Simulation summary

- Ta3In [Pm-3n, No. 223], 6 GPa: LDA N(E) within ~0.2 eV of EF 1.406 states/eV per atom